compound  space group  case  functional  remark  result  lab value
Ga3AlP2As2  Cm  uniaxial strain ε = +0.75% along [001]  PBEsol  -  calculated smallest direct gap 0.896 eV  -
Mn2FeTe3  R32  -  PBE  -  calculated band gap 0.00 eV  -
ZrTiSe4  P-3m1  on the lattice of ZrTiS4  PBE+D3(BJ)  -  elastic constant C33 149.2 GPa; elastic constant C44 43.14 GPa; Poisson's ratio (Hill average) 0.253  -
ScBiAl2O6  R3  under biaxial strain of +2% in the (0001) plane  HSE06  -  calculated smallest direct gap 4.178 eV  -
BiAlO3  C2/m  -  PBE  -  formation energy -1.92 eV/atom  -
rock-salt MgSe  Fm-3m  -  r2SCAN  -  shear modulus (Hill average) 46.96 GPa; Young's modulus (Hill average) 114.3 GPa; elastic constant C11 126.3 GPa; elastic constant C12 37.87 GPa; elastic constant C44 48.90 GPa  -
wurtzite AlAs  -  under biaxial strain of +1% in the (0001) plane  GW (G0W0@PBE)  -  calculated smallest direct gap 2.280 eV  unstrained AlAs (cubic, F-43m): smallest direct gap = 2.95 eV
FeBr2  -  2D sheet  PBE  -  spin polarisation near the Fermi level -100 %; largest spin moment on one atom 3.484 μB  -
AuAlAsI  R3m  -  SevenNet-0 (machine-learned potential)  -  lowest optical phonon at the zone centre (negative if imaginary) -27.87 cm⁻¹  -
Co4GeSi3  R3  uniaxial strain ε = +0.5% along [0001]  PBEsol  -  lowest optical phonon at the zone centre (negative if imaginary) 182.5 cm⁻¹  -
Sb2S3  C2/m  -  r²SCANh  -  calculated smallest direct gap 1.898 eV  Sb2S3 (Pnma): smallest direct gap = 1.72 eV (single crystal, direct, optical absorption)
Hf2WTiO8  Cmm2  uniaxial strain ε = -1.2% along [001]  optB88-vdW  -  magnetic moment 0.16 μB/atom  -
Mg4VN4  P-43m  (110) biaxial strain, ε∥ = +2.4%, ε⊥ = 0  PET-OMat-S (machine-learned potential)  -  energy relative to the unstrained cell 12.89 meV/atom; mean in-plane stress, positive in tension 6.574 GPa  -
Ba2AuGaCl8  P4mm  -  PBE  doubtful: it includes the strain energy of another functional's geometry  formation energy -1.54 eV/atom  -
CSi7  Amm2  +1.2% biaxial strain in the (100) plane  LAK  -  calculated band gap 0.00 eV  -
CuGaW2O8  C2/c  under biaxial strain of +1% in the (100) plane  PBE0  -  calculated smallest direct gap 2.647 eV  -